Crystal; Space group; Functional; Result
Cr5Rh6Zn; Immm; r²SCAN; "n(Cr 3d) per atom summed over filled states 4.9; mean energy of the filled chromium 3d states measured from the Fermi level -1.97 eV; n(Rh 4d) per atom summed over filled states 8.4; mean energy of the filled rhodium 4d states measured from the Fermi level -2.75 eV; n(Zn 3d) per atom summed over filled states 9.9; mean energy of the filled zinc 3d states measured from the Fermi level -7.13 eV"
CoSiZr2; Pmc2_1; r²SCAN; "n(Zr 4d) per atom summed over filled states 3.1; mean energy of the filled zirconium 4d states measured from the Fermi level -2.10 eV; n(Co 3d) per atom summed over filled states 7.8; mean energy of the filled cobalt 3d states measured from the Fermi level -2.32 eV; n(Si 3p) per atom summed over filled states 3.2; mean energy of the filled silicon 3p states measured from the Fermi level -3.02 eV"